monoclinic dibarium titanate(10-1) surface by r2SCAN+rVV10 -> surface energy 0.8 J/m²
tetragonal HfY4N5(310) surface [I4/m] by r2SCAN+rVV10 -> surface energy 1.5 J/m²
tetragonal IrFeO4(301) surface [I41md] by DFT-r2SCAN -> surface energy 1.4 J/m²
tetragonal W2Cs3N5(121) surface [I41] by DFT-r2SCAN (remark: may be polar) -> surface energy 0.7 J/m²
orthorhombic GaTi3C(001) surface [Cmcm] by DFT-PBEsol -> surface energy 2.3 J/m²
orthorhombic Ga3PdMg4(102) surface [Pmm2] by DFT-r2SCAN -> surface energy 0.9 J/m²
tetragonal Zn3CuNi4(110) surface [I4/mmm], treated as non-magnetic by DFT-r2SCAN -> surface energy 1.9 J/m²
trigonal Zn2CaN2(0001) surface [P-3m1] by DFT-r2SCAN -> surface energy 0.9 J/m²
orthorhombic monocalcium ferrite(131) surface [Cmcm] by r2SCAN+U+rVV10 -> surface energy 1.3 J/m²
rhombohedral Zr3HfO(12-32) surface [R-3] by DFT-r2SCAN -> surface energy 2.0 J/m²
tetragonal Pt4KGe2(201) surface [P42/mnm] by r2SCAN+rVV10 -> surface energy 1.2 J/m²
hexagonal Mg3Nd5Ca(11-22) surface [P63/mcm] by DFT-r2SCAN -> surface energy 0.8 J/m²
orthorhombic rhenium dioxytrifluoride(110) surface [Cmce] by r2SCAN+rVV10 (remark: perhaps lowered by a distortion) -> surface energy 0.1 J/m²
YPd2Si [Pnma], (101) surface by DFT-r2SCAN -> surface energy 1.4 J/m²
hexagonal AlNb2TiB8(0001) surface [P6/mmm] by DFT-r2SCAN -> surface energy 1.3 J/m²
tetragonal Sn2Mg4Sr(110) surface [P42/mnm] by DFT-r2SCAN -> surface energy 0.7 J/m²
wurtzite GaN [P63mc], (21-30) surface by r2SCAN+rVV10 -> surface energy 2.2 J/m²
NaCu7Ga8O16 [P1], (011) surface by DFT-r2SCAN -> surface energy 1.0 J/m²
LaFe2Si2 [I4/mmm], (001) surface by DFT-r2SCAN -> surface energy 1.4 J/m²
anhydrite (anhydrous calcium sulfate) [Cmcm], (010) face by DFT-r2SCAN -> surface energy 0.5 J/m²
orthorhombic lanthanum sulfobromide(121) surface [Pbca] by DFT-r2SCAN -> surface energy 0.4 J/m²
monoclinic Zn2Ge2SbAs3(40-1) surface [C2] by r2SCAN+rVV10 -> surface energy 0.8 J/m²
monoclinic NbCuO3(110) surface [C2/m] by DFT-PBEsol -> surface energy 0.5 J/m²
CsUF6 [R-3], (0001) surface by r2SCAN+rVV10 -> surface energy 0.2 J/m²